{"formula": "low-density amorphous InGaZnO4 (5.53 g/cm³)", "case": "O atom (bonded to 2 In, 1 Ga and 1 Zn at 1.83 to 2.59 Å), melt-quench model no. 7, without defects", "xc": "r2SCAN meta-GGA", "remark": "such values missed their lab check; a learned potential made the glass; the sign means little, as η is near 1", "¹⁷O NMR quadrupolar coupling parameter C_Q [MHz]": -4.02, "quadrupolar asymmetry parameter ηQ": 0.93}